Relaxed structures from a DFT study of Yb in place of Ga at the 180° domain wall on (21-30) in wurtzite GaN

They can include metastable forms and reference structures, such as a clean host or a free molecule. Learned potentials proposed many of the starting structures, and made any amorphous part.

The defect with the wall at one place (Ga107N108Yb), relaxed in r2SCAN+rVV10:
216
Lattice="10.3488 0 0 0 8.4054 0 -0.0001 2.9988 28.1843" pbc="T T T"
N 2.779 0.241 0.4
N 7.951 0.244 0.405
Ga 4.754 0.259 0.408
Ga 9.926 0.259 0.42
N 5.363 2.03 0.75
N 0.192 2.029 0.754
Ga 2.167 2.01 0.752
Ga 7.339 2.013 0.754
N 2.773 5.656 1.447
Ga 4.753 5.661 1.459
N 7.946 5.658 1.45
Ga 9.925 5.662 1.464
N 0.206 7.449 1.774
Ga 2.144 7.441 1.755
Ga 7.316 7.442 1.758
N 5.379 7.45 1.768
N 2.788 2.65 2.461
Ga 4.729 2.649 2.455
Ga 9.904 2.649 2.457
N 7.962 2.651 2.462
N 0.202 4.44 2.809
Ga 2.144 4.446 2.797
N 5.375 4.441 2.807
Ga 7.318 4.447 2.799
N 2.783 8.052 3.493
Ga 4.729 8.055 3.5
N 7.957 8.052 3.495
Ga 9.903 8.055 3.503
N 0.196 1.447 3.844
Ga 2.144 1.443 3.843
N 5.37 1.447 3.843
Ga 7.318 1.444 3.844
N 2.783 5.046 4.533
Ga 4.73 5.046 4.538
N 7.957 5.047 4.534
Ga 9.904 5.046 4.538
N 0.197 6.846 4.876
Ga 2.146 6.847 4.874
N 5.37 6.847 4.876
Ga 7.319 6.848 4.875
N 2.784 2.046 5.574
Ga 4.733 2.045 5.576
N 7.958 2.047 5.575
Ga 9.907 2.046 5.575
N 0.196 3.846 5.916
Ga 2.143 3.847 5.912
N 5.37 3.847 5.917
Ga 7.317 3.847 5.913
N 2.783 7.446 6.607
N 7.957 7.447 6.606
Ga 4.731 7.45 6.606
Ga 9.905 7.45 6.604
N 0.196 0.841 6.956
Ga 2.142 0.838 6.95
N 5.37 0.842 6.958
Ga 7.316 0.839 6.95
N 2.789 4.452 7.642
N 7.963 4.453 7.643
Ga 4.731 4.447 7.653
Ga 9.906 4.447 7.65
N 0.202 6.243 7.982
Ga 2.143 6.244 7.993
N 5.375 6.243 7.988
Ga 7.315 6.245 7.993
N 2.793 1.441 8.683
N 7.967 1.444 8.684
Ga 4.731 1.451 8.696
Ga 9.905 1.451 8.693
N 0.188 3.235 8.996
Ga 2.167 3.231 8.989
N 5.359 3.236 9.003
Ga 7.339 3.232 8.991
N 2.778 6.863 9.698
Ga 4.754 6.882 9.697
N 7.949 6.867 9.696
Ga 9.925 6.884 9.686
N 0.192 8.649 10.046
Ga 2.167 8.633 10.043
Ga 7.339 8.636 10.043
N 5.364 8.651 10.053
N 2.231 3.842 10.832
N 7.404 3.845 10.833
Ga 0.255 3.858 10.831
Ga 5.431 3.86 10.841
Ga 2.846 5.611 11.181
N 4.82 5.631 11.181
Ga 8.018 5.614 11.177
N 9.994 5.629 11.159
Ga 0.255 9.262 11.887
N 2.236 9.257 11.883
Ga 5.431 9.263 11.895
N 7.41 9.259 11.883
Ga 2.865 2.637 12.189
N 4.804 2.647 12.204
Ga 8.039 2.639 12.188
N 9.977 2.645 12.189
Ga 0.284 6.252 12.853
N 2.225 6.252 12.889
Ga 5.454 6.25 12.885
N 7.393 6.253 12.885
Ga 2.867 8.047 13.233
N 4.809 8.042 13.245
Ga 8.038 8.046 13.23
N 9.981 8.034 13.228
Ga 0.277 3.249 13.921
N 2.225 3.247 13.929
N 7.402 3.249 13.93
Ga 5.455 3.251 13.938
N 9.989 5.056 14.224
Ga 2.865 5.045 14.274
N 4.811 5.05 14.275
Ga 8.042 5.049 14.267
Ga 0.282 8.632 14.957
N 2.228 8.643 14.972
Ga 5.453 8.647 14.977
N 7.4 8.643 14.968
Ga 2.864 2.042 15.311
N 4.812 2.042 15.315
Ga 8.039 2.038 15.308
N 9.988 2.015 15.277
Ga 0.277 5.653 15.947
N 2.232 5.647 16.012
Ga 5.452 5.658 16.002
N 7.391 5.664 15.991
Ga 2.861 7.451 16.364
N 4.808 7.453 16.365
Ga 8.042 7.453 16.36
N 9.995 7.452 16.364
Ga 0.279 2.632 16.994
N 2.234 2.649 17.049
N 7.39 2.626 17.044
Ga 5.451 2.634 17.051
N 9.924 4.395 17.198
Ga 8.006 4.433 17.349
Ga 2.912 4.445 17.39
N 4.858 4.447 17.395
N 2.231 8.05 18.104
Ga 0.277 8.107 18.095
Ga 5.454 8.06 18.093
N 7.395 8.064 18.085
Ga 2.859 9.857 18.448
N 4.806 9.855 18.449
Ga 8.045 9.86 18.444
N 9.997 9.907 18.439
Yb 0.221 5.042 19.139
N 2.383 5.044 19.142
Ga 5.477 5.045 19.144
N 7.466 5.043 19.142
Ga 2.911 6.862 19.495
N 4.859 6.859 19.495
Ga 8.008 6.9 19.504
N 9.929 7.05 19.532
Ga 0.273 10.407 20.226
N 2.229 10.447 20.192
Ga 5.453 10.432 20.188
N 7.394 10.421 20.186
Ga 2.911 3.835 20.545
N 4.858 3.839 20.543
Ga 8.008 3.809 20.578
N 9.925 3.719 20.698
N 2.234 7.442 21.229
Ga 5.452 7.449 21.246
N 7.391 7.447 21.254
Ga 0.28 7.471 21.268
Ga 2.864 9.247 21.585
N 4.81 9.249 21.585
Ga 8.044 9.244 21.592
N 9.99 9.242 21.633
Ga 0.277 4.413 22.336
N 2.232 4.436 22.273
Ga 5.452 4.444 22.288
N 7.391 4.444 22.298
Ga 2.862 6.241 22.622
N 4.809 6.243 22.623
Ga 8.043 6.241 22.626
N 9.995 6.231 22.628
N 2.227 9.847 23.322
Ga 5.451 9.848 23.321
N 7.401 9.85 23.323
Ga 0.277 9.853 23.35
Ga 2.869 3.241 23.665
N 4.813 3.243 23.668
Ga 8.043 3.242 23.674
N 9.988 3.237 23.724
Ga 0.278 6.844 24.363
N 2.226 6.84 24.355
Ga 5.454 6.846 24.354
N 7.403 6.842 24.358
Ga 2.869 8.639 24.699
N 4.816 8.643 24.704
Ga 8.042 8.64 24.702
N 9.988 8.638 24.72
Ga 0.282 3.844 25.437
N 2.224 3.849 25.397
Ga 5.453 3.843 25.405
N 7.394 3.849 25.402
Ga 2.869 5.642 25.746
N 4.81 5.641 25.739
Ga 8.042 5.642 25.75
N 9.983 5.641 25.75
N 2.218 9.243 26.433
N 7.393 9.245 26.436
Ga 5.454 9.253 26.445
Ga 0.279 9.251 26.455
Ga 2.848 11.032 26.743
Ga 8.02 11.034 26.749
N 4.825 11.037 26.754
N 10 11.033 26.774
Ga 5.431 6.279 27.449
Ga 0.257 6.281 27.457
N 2.233 6.26 27.452
N 7.406 6.262 27.453
Ga 2.845 8.03 27.794
N 4.819 8.047 27.801
Ga 8.018 8.032 27.796
N 9.993 8.047 27.809

The defect with the wall at one place (Ga107N108Yb), relaxed in r2SCAN+rVV10:
216
Lattice="10.3488 0 0 0 8.4054 0 -0.0001 2.9988 28.1843" pbc="T T T"
N 2.783 0.244 0.382
N 7.956 0.242 0.382
Ga 4.757 0.259 0.391
Ga 9.932 0.257 0.381
N 0.194 2.028 0.708
Ga 2.17 2.014 0.727
N 5.368 2.03 0.731
Ga 7.341 2.01 0.731
N 2.778 5.658 1.432
Ga 4.757 5.662 1.445
N 7.952 5.656 1.432
Ga 9.933 5.661 1.437
N 0.211 7.449 1.738
Ga 2.149 7.443 1.738
Ga 7.323 7.442 1.739
N 5.384 7.452 1.753
Ga 4.734 2.649 2.435
N 2.795 2.652 2.435
N 7.964 2.651 2.439
Ga 9.904 2.651 2.403
N 0.207 4.433 2.777
Ga 2.15 4.445 2.78
N 5.38 4.441 2.794
Ga 7.321 4.446 2.783
N 2.786 8.053 3.479
Ga 4.733 8.056 3.488
N 7.964 8.051 3.478
Ga 9.912 8.053 3.47
Ga 2.147 1.449 3.817
N 5.377 1.449 3.825
Ga 7.324 1.444 3.824
N 0.2 1.455 3.774
N 2.788 5.043 4.517
Ga 4.735 5.046 4.527
N 7.961 5.043 4.521
Ga 9.907 5.031 4.507
N 0.201 6.82 4.827
Ga 2.15 6.843 4.858
N 5.377 6.847 4.864
Ga 7.325 6.846 4.861
N 2.798 2.063 5.54
Ga 9.912 2.052 5.496
N 7.957 2.046 5.561
Ga 4.737 2.057 5.551
N 0.194 3.851 5.914
Ga 2.147 3.852 5.909
N 5.38 3.852 5.914
Ga 7.328 3.85 5.914
Ga 9.91 7.437 6.543
N 2.799 7.431 6.594
Ga 4.738 7.438 6.601
N 7.955 7.454 6.599
N 0.266 0.794 6.747
Ga 2.184 0.833 6.898
N 5.331 0.846 6.945
Ga 7.277 0.844 6.939
N 2.794 4.463 7.634
Ga 4.735 4.459 7.642
Ga 9.912 4.507 7.644
N 7.958 4.449 7.654
N 0.192 6.307 7.989
Ga 2.144 6.259 7.993
N 5.383 6.255 7.998
Ga 7.33 6.256 7.998
N 2.723 1.442 8.691
Ga 4.711 1.445 8.693
N 7.806 1.444 8.692
Yb 9.97 1.441 8.687
N 5.33 3.258 9.044
Ga 7.278 3.261 9.044
Ga 2.181 3.299 9.053
N 0.261 3.45 9.082
N 2.794 6.82 9.736
Ga 4.735 6.832 9.737
N 7.959 6.847 9.741
Ga 9.916 6.806 9.775
Ga 2.182 8.614 10.127
N 5.33 8.643 10.092
Ga 7.278 8.64 10.095
N 0.264 8.524 10.248
N 2.798 3.847 10.803
Ga 4.737 3.849 10.795
N 7.954 3.842 10.778
Ga 9.909 3.871 10.817
Ga 2.145 5.643 11.141
N 5.378 5.648 11.135
Ga 7.324 5.647 11.134
N 0.199 5.642 11.182
N 2.798 9.249 11.847
Ga 4.736 9.248 11.837
N 7.956 9.241 11.822
Ga 9.911 9.218 11.885
N 0.194 2.631 12.178
Ga 2.146 2.64 12.175
N 5.38 2.643 12.173
Ga 7.326 2.641 12.171
N 2.788 6.249 12.872
Ga 4.737 6.248 12.87
N 7.961 6.246 12.871
Ga 9.912 6.253 12.899
Ga 2.145 8.047 13.224
N 5.375 8.047 13.217
Ga 7.319 8.046 13.214
N 0.2 8.042 13.274
N 2.785 3.241 13.907
Ga 4.734 3.245 13.903
N 7.962 3.24 13.904
Ga 9.91 3.243 13.912
Ga 7.319 5.038 14.248
N 0.2 5.038 14.269
Ga 2.146 5.04 14.251
N 5.372 5.043 14.254
N 7.964 8.654 14.946
Ga 4.735 8.648 14.954
Ga 9.906 8.649 14.986
N 2.794 8.654 14.952
N 0.204 2.041 15.3
Ga 2.146 2.041 15.299
N 5.378 2.04 15.288
Ga 7.319 2.041 15.295
N 2.795 5.645 15.985
N 7.969 5.643 15.982
Ga 4.734 5.652 15.994
Ga 9.908 5.65 16.005
N 0.188 7.433 16.323
Ga 2.168 7.434 16.298
N 5.363 7.437 16.303
Ga 7.34 7.431 16.293
N 2.781 2.662 17.003
Ga 4.757 2.678 16.998
N 7.955 2.659 17.001
Ga 9.931 2.68 17.006
Ga 2.17 4.431 17.346
N 5.369 4.447 17.35
Ga 7.343 4.429 17.343
N 0.194 4.446 17.359
N 2.237 8.048 18.139
N 7.409 8.045 18.134
Ga 5.434 8.062 18.141
Ga 0.262 8.062 18.153
Ga 2.849 9.817 18.488
N 4.824 9.833 18.483
Ga 8.021 9.814 18.486
N 9.996 9.832 18.488
Ga 0.262 5.06 19.198
N 2.241 5.056 19.184
Ga 5.435 5.059 19.192
N 7.415 5.054 19.181
Ga 2.871 6.84 19.491
N 4.809 6.848 19.501
Ga 8.043 6.839 19.489
N 9.981 6.847 19.507
Ga 0.284 10.453 20.191
N 2.225 10.455 20.196
Ga 5.458 10.452 20.189
N 7.399 10.454 20.195
Ga 2.87 3.845 20.532
N 4.812 3.839 20.541
Ga 8.043 3.844 20.531
N 9.986 3.838 20.543
N 7.404 7.45 21.227
Ga 0.284 7.453 21.237
N 2.23 7.45 21.228
Ga 5.458 7.453 21.234
Ga 2.869 9.247 21.578
Ga 8.043 9.246 21.577
N 4.817 9.251 21.576
N 9.991 9.251 21.578
Ga 0.283 4.444 22.272
N 2.23 4.445 22.267
Ga 5.457 4.444 22.272
N 7.404 4.444 22.266
Ga 2.868 6.246 22.609
N 4.817 6.245 22.61
Ga 8.041 6.245 22.608
N 9.991 6.244 22.61
Ga 0.28 9.849 23.309
Ga 5.454 9.849 23.31
N 7.404 9.85 23.308
N 2.229 9.85 23.308
Ga 2.87 3.245 23.646
Ga 8.044 3.245 23.646
N 9.991 3.244 23.65
N 4.817 3.245 23.651
Ga 0.282 6.848 24.338
N 2.23 6.845 24.34
Ga 5.456 6.848 24.34
N 7.404 6.844 24.34
Ga 2.871 8.642 24.684
N 4.817 8.645 24.692
Ga 8.045 8.641 24.684
N 9.992 8.644 24.689
Ga 0.282 3.845 25.384
Ga 5.456 3.845 25.387
N 2.224 3.851 25.377
N 7.398 3.85 25.376
Ga 2.872 5.643 25.727
N 4.813 5.641 25.722
Ga 8.045 5.642 25.727
N 9.986 5.641 25.716
N 2.221 9.247 26.418
N 7.395 9.245 26.417
Ga 0.282 9.254 26.427
Ga 5.457 9.254 26.43
Ga 2.849 11.036 26.725
N 4.828 11.04 26.736
Ga 8.021 11.034 26.723
N 9.999 11.038 26.729
Ga 0.263 6.282 27.42
N 2.238 6.265 27.43
Ga 5.434 6.28 27.431
N 7.41 6.261 27.432
Ga 2.849 8.034 27.777
N 4.824 8.049 27.787
Ga 8.021 8.031 27.777
N 9.995 8.047 27.78

The defect with the wall at one place (Ga107N108Yb), relaxed in r2SCAN+rVV10:
216
Lattice="10.3488 0 0 0 8.4054 0 -0.0001 2.9988 28.1843" pbc="T T T"
N 2.782 0.243 0.389
N 7.955 0.244 0.391
Ga 4.756 0.259 0.397
Ga 9.931 0.26 0.397
N 0.194 2.029 0.739
Ga 2.17 2.012 0.742
N 5.368 2.029 0.74
Ga 7.343 2.012 0.743
N 2.777 5.657 1.437
Ga 4.756 5.661 1.448
N 7.951 5.657 1.438
Ga 9.93 5.662 1.446
Ga 2.148 7.442 1.744
Ga 7.321 7.442 1.745
N 0.209 7.45 1.754
N 5.383 7.45 1.756
Ga 4.734 2.648 2.445
Ga 9.908 2.648 2.443
N 2.792 2.65 2.45
N 7.966 2.651 2.452
N 0.207 4.44 2.789
Ga 2.149 4.447 2.785
N 5.38 4.44 2.796
Ga 7.322 4.447 2.786
N 2.788 8.051 3.482
Ga 4.734 8.054 3.49
N 7.962 8.052 3.483
Ga 9.908 8.054 3.487
N 0.201 1.445 3.827
Ga 2.149 1.442 3.832
N 5.375 1.446 3.832
Ga 7.323 1.443 3.834
N 2.789 5.047 4.52
Ga 4.735 5.046 4.526
N 7.962 5.048 4.521
Ga 9.909 5.048 4.517
N 0.201 6.846 4.862
Ga 2.151 6.847 4.864
N 5.375 6.847 4.868
Ga 7.325 6.848 4.866
N 2.789 2.045 5.563
Ga 4.739 2.044 5.566
N 7.963 2.046 5.565
Ga 9.913 2.043 5.559
N 0.203 3.845 5.886
Ga 2.149 3.846 5.897
N 5.376 3.845 5.904
Ga 7.322 3.846 5.899
N 2.788 7.445 6.598
Ga 4.737 7.449 6.599
N 7.963 7.447 6.6
Ga 9.911 7.45 6.593
N 0.199 0.84 6.94
Ga 2.146 0.838 6.939
N 5.378 0.841 6.948
Ga 7.324 0.84 6.945
Ga 4.738 4.447 7.638
Ga 9.91 4.445 7.613
N 2.798 4.454 7.626
N 7.967 4.452 7.629
N 0.205 6.234 7.968
Ga 2.146 6.242 7.983
N 5.38 6.242 7.983
Ga 7.321 6.244 7.986
N 2.802 1.44 8.671
Ga 4.738 1.448 8.686
N 7.972 1.445 8.684
Ga 9.913 1.451 8.681
N 0.209 3.239 8.943
Ga 2.183 3.231 8.974
N 5.359 3.236 8.992
Ga 7.339 3.237 8.981
N 2.779 6.854 9.692
Ga 4.752 6.875 9.693
N 7.956 6.862 9.692
Ga 9.93 6.868 9.675
N 0.214 8.623 10.005
Ga 2.184 8.628 10.03
N 5.361 8.645 10.045
Ga 7.338 8.63 10.039
N 2.232 3.84 10.826
Ga 0.247 3.87 10.765
Ga 5.425 3.872 10.829
N 7.386 3.869 10.816
Ga 2.835 5.614 11.188
N 4.809 5.636 11.19
Ga 8.019 5.623 11.188
N 10 5.638 11.186
Ga 0.249 9.246 11.828
Ga 5.424 9.25 11.892
N 7.388 9.241 11.883
N 2.239 9.261 11.874
N 9.904 2.591 11.979
Ga 8 2.627 12.137
Ga 2.905 2.637 12.178
N 4.842 2.648 12.198
Ga 0.275 6.308 12.891
N 2.221 6.253 12.905
Ga 5.451 6.262 12.89
N 7.386 6.269 12.889
Ga 2.853 8.056 13.243
Ga 8.04 8.06 13.245
N 9.986 8.1 13.244
N 4.794 8.048 13.256
Yb 0.212 3.243 13.925
N 2.373 3.245 13.938
Ga 5.475 3.249 13.947
N 7.463 3.245 13.94
Ga 2.906 5.058 14.295
N 4.853 5.06 14.295
Ga 8.005 5.098 14.306
N 9.925 5.25 14.331
Ga 0.272 8.608 15.029
N 2.225 8.646 14.991
Ga 5.451 8.633 14.992
N 7.39 8.621 14.99
Ga 2.903 2.037 15.341
N 4.852 2.039 15.341
Ga 8.004 2.011 15.375
N 9.925 1.924 15.492
N 2.23 5.643 16.028
Ga 5.448 5.649 16.045
N 7.387 5.648 16.054
Ga 0.277 5.671 16.066
Ga 2.86 7.448 16.384
N 4.806 7.448 16.386
Ga 8.04 7.444 16.393
N 9.986 7.442 16.431
Ga 0.275 2.615 17.133
N 2.229 2.636 17.073
Ga 5.449 2.644 17.087
N 7.388 2.644 17.098
Ga 2.859 4.441 17.42
N 4.806 4.444 17.423
Ga 8.039 4.441 17.425
N 9.991 4.432 17.428
N 2.225 8.047 18.12
Ga 5.449 8.048 18.118
N 7.398 8.05 18.122
Ga 0.276 8.054 18.146
Ga 2.864 9.846 18.468
N 4.81 9.847 18.468
Ga 8.038 9.847 18.478
N 9.985 9.842 18.522
Ga 0.275 5.042 19.163
N 2.224 5.044 19.154
Ga 5.451 5.044 19.154
N 7.4 5.044 19.158
Ga 2.864 6.844 19.503
N 4.813 6.845 19.502
Ga 8.037 6.845 19.506
N 9.985 6.84 19.517
Ga 0.279 10.449 20.231
N 2.228 10.449 20.202
Ga 5.45 10.448 20.2
N 7.397 10.449 20.207
Ga 2.865 3.845 20.541
N 4.813 3.845 20.54
Ga 8.038 3.844 20.544
N 9.986 3.846 20.551
Ga 0.277 7.445 21.244
N 2.226 7.446 21.235
Ga 5.451 7.446 21.235
N 7.4 7.447 21.237
Ga 2.866 9.246 21.584
N 4.813 9.246 21.584
Ga 8.038 9.246 21.587
N 9.986 9.242 21.602
Ga 0.277 4.446 22.28
N 2.226 4.446 22.273
Ga 5.452 4.444 22.273
N 7.4 4.446 22.275
Ga 2.865 6.245 22.619
N 4.813 6.244 22.619
Ga 8.039 6.245 22.621
N 9.987 6.244 22.627
Ga 0.277 9.846 23.327
N 2.227 9.848 23.317
Ga 5.451 9.847 23.317
N 7.4 9.848 23.319
Ga 2.868 3.244 23.653
N 4.814 3.244 23.656
Ga 8.041 3.244 23.654
N 9.988 3.244 23.661
Ga 5.453 6.847 24.349
Ga 0.279 6.847 24.354
N 2.227 6.844 24.351
N 7.401 6.844 24.352
Ga 2.869 8.641 24.693
N 4.815 8.644 24.699
Ga 8.042 8.641 24.695
N 9.989 8.643 24.706
Ga 0.279 3.844 25.395
N 2.222 3.85 25.384
Ga 5.454 3.844 25.392
N 7.396 3.85 25.385
Ga 2.869 5.641 25.737
N 4.81 5.639 25.731
Ga 8.043 5.641 25.738
N 9.984 5.639 25.734
N 2.219 9.246 26.426
N 7.392 9.246 26.427
Ga 0.281 9.254 26.44
Ga 5.455 9.254 26.437
Ga 2.847 11.035 26.732
N 4.826 11.039 26.743
Ga 8.02 11.035 26.733
N 10 11.039 26.744
Ga 0.259 6.279 27.441
N 2.235 6.261 27.442
Ga 5.433 6.278 27.44
N 7.408 6.261 27.443
Ga 2.847 8.031 27.784
N 4.821 8.047 27.791
Ga 8.02 8.031 27.785
N 9.994 8.046 27.791

The defect with the wall at one place (Ga107N108Yb), relaxed in r2SCAN+rVV10:
216
Lattice="10.3488 0 0 0 8.4054 0 -0.0001 2.9988 28.1843" pbc="T T T"
N 2.78 0.243 0.39
N 7.954 0.244 0.39
Ga 4.755 0.259 0.397
Ga 9.929 0.26 0.397
N 0.192 2.029 0.738
Ga 2.167 2.012 0.741
N 5.365 2.03 0.739
Ga 7.341 2.012 0.741
N 2.775 5.657 1.438
Ga 4.754 5.661 1.448
N 7.948 5.658 1.437
Ga 9.928 5.662 1.446
Ga 2.145 7.441 1.744
Ga 7.319 7.442 1.744
N 0.207 7.45 1.754
N 5.381 7.45 1.756
Ga 4.731 2.649 2.443
Ga 9.905 2.649 2.441
N 2.79 2.651 2.449
N 7.964 2.652 2.449
N 0.204 4.441 2.791
Ga 2.146 4.447 2.787
N 5.377 4.441 2.796
Ga 7.319 4.447 2.786
N 2.784 8.051 3.483
Ga 4.731 8.054 3.49
N 7.959 8.052 3.482
Ga 9.905 8.054 3.487
N 0.198 1.445 3.825
Ga 2.145 1.443 3.83
N 5.372 1.447 3.829
Ga 7.319 1.443 3.83
N 2.785 5.047 4.523
Ga 4.731 5.048 4.526
N 7.959 5.049 4.519
Ga 9.906 5.049 4.518
N 0.198 6.847 4.864
Ga 2.148 6.848 4.866
N 5.372 6.848 4.868
Ga 7.322 6.85 4.865
N 2.786 2.045 5.559
Ga 4.734 2.045 5.561
N 7.959 2.047 5.559
Ga 9.908 2.043 5.555
N 0.2 3.842 5.887
Ga 2.147 3.845 5.904
N 5.371 3.845 5.904
Ga 7.319 3.847 5.899
N 2.785 7.448 6.602
Ga 4.735 7.449 6.603
Ga 9.909 7.448 6.598
N 7.96 7.451 6.599
N 0.197 0.844 6.936
Ga 2.143 0.844 6.939
N 5.374 0.845 6.945
Ga 7.321 0.846 6.941
N 2.785 4.442 7.636
Ga 4.73 4.45 7.632
N 7.959 4.448 7.627
Ga 9.907 4.447 7.608
N 0.196 6.237 7.975
Ga 2.142 6.238 7.978
N 5.372 6.246 7.987
Ga 7.318 6.244 7.976
N 2.792 1.45 8.669
Ga 4.732 1.446 8.679
Ga 9.912 1.442 8.675
N 7.966 1.455 8.675
N 0.206 3.245 8.979
Ga 2.148 3.242 9.028
N 5.372 3.243 9.012
Ga 7.309 3.248 9.009
N 2.793 6.832 9.716
Ga 9.91 6.841 9.714
Ga 4.728 6.854 9.725
N 7.969 6.851 9.709
N 0.21 8.613 9.997
Ga 2.184 8.626 10.015
N 5.355 8.641 10.033
Ga 7.337 8.638 10.021
N 2.792 3.853 10.737
Ga 4.772 3.886 10.727
N 7.916 3.89 10.712
Ga 9.893 3.89 10.659
N 0.188 5.644 11.093
Ga 2.168 5.621 11.086
N 5.355 5.662 11.092
Ga 7.328 5.655 11.076
Ga 0.26 9.242 11.819
N 2.245 9.245 11.863
N 7.392 9.234 11.869
Ga 5.431 9.252 11.878
N 9.938 2.569 12.024
Ga 2.904 2.599 12.219
N 4.878 2.637 12.214
Ga 7.987 2.608 12.172
Ga 0.255 6.318 12.931
N 2.238 6.251 12.928
Ga 5.431 6.275 12.935
N 7.401 6.277 12.914
Ga 2.859 8.044 13.237
Ga 8.046 8.055 13.236
N 9.989 8.105 13.243
N 4.795 8.059 13.253
Yb 0.225 3.247 13.934
N 2.381 3.241 13.944
Ga 5.483 3.248 13.941
N 7.463 3.248 13.945
Ga 2.91 5.057 14.288
N 4.851 5.053 14.3
Ga 8.007 5.101 14.299
N 9.92 5.246 14.34
Ga 0.276 8.611 15.03
N 2.229 8.646 14.987
Ga 5.456 8.638 14.992
N 7.395 8.624 14.985
Ga 2.91 2.031 15.349
N 4.857 2.042 15.343
Ga 8.01 2.009 15.379
N 9.928 1.923 15.496
N 2.234 5.639 16.028
Ga 5.452 5.649 16.05
N 7.39 5.646 16.054
Ga 0.282 5.671 16.072
Ga 2.863 7.445 16.381
N 4.809 7.449 16.382
Ga 8.042 7.444 16.388
N 9.989 7.442 16.43
Ga 0.277 2.614 17.136
N 2.232 2.635 17.075
Ga 5.452 2.644 17.088
N 7.391 2.645 17.098
Ga 2.861 4.441 17.421
N 4.808 4.443 17.424
Ga 8.042 4.442 17.425
N 9.994 4.432 17.429
N 2.227 8.045 18.118
Ga 5.452 8.048 18.116
N 7.4 8.049 18.119
Ga 0.278 8.053 18.146
Ga 2.866 9.845 18.47
N 4.812 9.846 18.468
Ga 8.041 9.847 18.478
N 9.987 9.841 18.523
Ga 0.277 5.042 19.165
N 2.225 5.043 19.155
Ga 5.453 5.044 19.156
N 7.402 5.044 19.158
Ga 2.865 6.844 19.502
N 4.814 6.845 19.501
Ga 8.039 6.845 19.504
N 9.987 6.84 19.516
Ga 0.281 10.449 20.232
N 2.229 10.448 20.203
Ga 5.451 10.447 20.201
N 7.398 10.449 20.206
Ga 2.866 3.844 20.541
N 4.814 3.844 20.541
Ga 8.039 3.844 20.544
N 9.988 3.845 20.552
Ga 0.277 7.444 21.244
N 2.227 7.446 21.235
Ga 5.452 7.446 21.234
N 7.401 7.447 21.236
Ga 2.867 9.245 21.585
N 4.814 9.245 21.584
Ga 8.039 9.246 21.588
N 9.987 9.241 21.603
Ga 0.278 4.446 22.28
N 2.227 4.445 22.273
Ga 5.452 4.444 22.273
N 7.4 4.445 22.275
Ga 2.866 6.245 22.619
N 4.814 6.244 22.618
Ga 8.039 6.245 22.62
N 9.987 6.244 22.626
Ga 0.277 9.846 23.328
N 2.227 9.848 23.317
Ga 5.451 9.847 23.317
N 7.4 9.848 23.319
Ga 2.868 3.243 23.653
N 4.814 3.244 23.656
Ga 8.042 3.243 23.654
N 9.989 3.244 23.661
Ga 5.453 6.847 24.348
Ga 0.279 6.847 24.353
N 2.227 6.844 24.35
N 7.401 6.844 24.351
Ga 2.869 8.641 24.694
N 4.814 8.644 24.699
Ga 8.042 8.641 24.695
N 9.988 8.643 24.706
Ga 0.279 3.844 25.395
N 2.221 3.85 25.384
Ga 5.453 3.844 25.392
N 7.395 3.85 25.384
Ga 2.868 5.641 25.737
N 4.809 5.639 25.73
Ga 8.042 5.641 25.737
N 9.983 5.639 25.733
N 2.218 9.246 26.426
N 7.391 9.246 26.427
Ga 0.28 9.254 26.441
Ga 5.454 9.254 26.437
Ga 2.845 11.035 26.732
N 4.824 11.039 26.743
Ga 8.019 11.035 26.733
N 9.999 11.039 26.744
Ga 0.258 6.279 27.44
N 2.233 6.261 27.441
Ga 5.431 6.279 27.439
N 7.407 6.261 27.441
Ga 2.845 8.031 27.785
N 4.819 8.047 27.791
Ga 8.018 8.031 27.784
N 9.993 8.046 27.792
